First-principles data

Compound; Space group; System; Functional; Remark; Result
gallium nitride (GaN); -; V_Ga–O_N center, charge -1, spin 1/2, about C1 symmetry, nucleus: Ga with 4 N at 1.92 to 1.96 Å, 1.92 Å from the atom with the most spin; PBEsol on HSE06 geometries; -; "CQ(⁶⁹Ga) 12.9 MHz; spin density integrated over the atom's Voronoi cell -0.003 electrons"
gas-phase reaction BiMe2(OSiMe3) → BiMe2 + OSiMe3; -; -; a collision-limit estimate on PBE0-D3(BJ); not checked against measurements; "log10(k∞,max/s⁻¹) at 200 °C -15.2; log10(k∞,max/s⁻¹) at 300 °C -9.2; log10(k∞,max/s⁻¹) at 400 °C -5.0"
diamond-cubic Ge; Fd-3m; N on Ge's site next to S on Ge's site, at the measured lattice, charge +1, C3v symmetry, atom: the defect's N, with 3 Ge as neighbours; DFT-r2SCAN; -; "highest single-atom vibrational wavenumber with all other atoms frozen 553 1/cm; Einstein-oscillator wavenumber ν̃_E for one atom vibrating along its second-stiffest axis in an otherwise rigid lattice 551 1/cm; ν̃_E (softest axis, all other atoms fixed) 249 1/cm"
hcp calcium; -; -; DFT-PBEsol; not checked against measurements; "λe-ph 0.0779; transport electron-phonon coupling constant λtr along a 0.0641; λtr along the c axis 0.0950; logarithmically averaged phonon energy ħω_log 12.1 meV"
gaseous Li(allyl); -; name: (allyl)lithium; ωB97M-V without VV10//ωB97X-D3(BJ); -; dipole moment μ 3.70 D
a free-standing (112) film of 8 cation layers cut from tetragonal (P42/nmc) ZrO2; -; indexed on a 3.6 × 3.6 × 5.2 Å cell, with 1 H2O taken up on each face per 37 Å² cell; PBEsol on r2SCAN+rVV10 geometries; "the same calculation in r2SCAN+rVV10 missed its lab check; it may have no barrier to the lower form; only metastable"; "γ_surf (mean of both faces, relative to the crystal and free H2O at 0 K) 0.64 J/m^2; E_ads per H2O on the clean slab (negative if exothermic) -2.205 eV"
amorphous InGaZnO4; -; "Zn atom (bonded to 4 O; 3.66 Å from the defect) at interstitial H (charge -1; as a hydroxyl; nearest metals Zn at 2.1 Å, Ga at 2.4 Å, In at 2.5 Å, Zn at 2.6 Å and Zn at 2.7 Å)"; HSE06 on r2SCAN geometries; "such values missed their lab check; a learned potential made the glass; metals trap two of the electrons, and in HSE06 such forms are almost never as stable as charge +1; includes a lasting rearrangement of the glass; the sign means little, as η is near 1"; QCC C_Q for Zn-67 -18.1 MHz
surface-bound P atom on a slab of NiSi(111) with Ni and Si in the top layer; -; axes b < a < c, 1.3 P atoms/nm², most stable site; RPBE on rescaled rev-vdW-DF2 geometries; the same calculation in rev-vdW-DF2 missed its lab check on pure metals; energy of adsorption per phosphorus atom from PH3 gas with 3/2 H2 gas given off (negative for an exothermic process) -0.90 eV
bare Cu(111) versus amorphous SiO2 with 4.1 OH per nm²; -; "initial uptake of trimethylaluminium after the inhibitor butanethiol (100 Pa; a layer with a one-molecule gap in each cell wherever it stays), precursor at 10 Pa"; transition-state theory on r2SCAN+rVV10 (no better than guessing on published processes); "this method missed its lab check on sticking probabilities; first steps on ideal surfaces, not a film's selectivity; one patch of a glass that a learned potential made; the limits are for a further step that takes 1 s or no time; the slab has a lower form; this approach missed its lab check on selectivity; uptake on Cu(111) may be too high"; "lower limit of the common logarithm of the Cu(111)-to-SiO2 uptake-rate ratio at 150 °C -10.7; lower limit of the common logarithm of the Cu(111)-to-SiO2 uptake-rate ratio at 250 °C -9.5; orders of magnitude by which uptake on Cu(111) is faster than on SiO2 at 150 °C, upper limit -3.4; orders of magnitude by which uptake on Cu(111) is faster than on SiO2 at 250 °C, upper limit -3.6"
carbon-doped oxide (SiCOH) with two CH3 for every three Si (amorphous Si27C18O45H54 model); -; reaction Si-CH3 + H2O → Si-OH + CH4 of one molecule with one Si-CH3 bond, at the transition state for a single 1.83 Å bond selected for its low TS energy, attacked Si coordinated by 3 O and 1 C, leaving C by 3 H and 1 Si at 111°, 111° and 111° to that bond; r2SCAN+rVV10; the glass is a bond-switching model; "partial-Hessian imaginary frequency (remaining host atoms fixed) 1190 1/cm; distance of the departing carbon atom from the attacked silicon atom 2.18 angstrom; Si–O_mol distance at the attacked Si 1.76 angstrom; d(O_molecule–H_transferred) 1.13 angstrom; r(leaving C···transferred H) 1.48 angstrom"
amorphous indium zinc oxide with an atomic In:Zn ratio of 1:3; -; "O atom (bonded to 1 In and 3 Zn; to 1 In and 4 Zn without the defect; 3.70 Å from the defect) at an O vacancy (charge +2; the missing O was bonded to 2 In and 2 Zn; nearest metals In at 2.2 Å, Zn at 2.5 Å, Zn at 2.5 Å, In at 2.7 Å and In at 3.2 Å)"; HSE06 on r2SCAN geometries; "such values missed their lab check; a learned potential made the glass"; ¹⁷O quadrupole coupling constant (C_Q) -1.82 MHz
EtOH adsorbed on β-Si3N4(0001) with 6.0 OH and 6.0 NH per nm²; -; coverage 0.67 per nm², intact; RPA+rSE@PBEsol//r2SCAN+rVV10; "not checked against measurements; the surface is metastable, as it has a lower form"; energy of adsorption, negative when adsorption is favorable -0.74 eV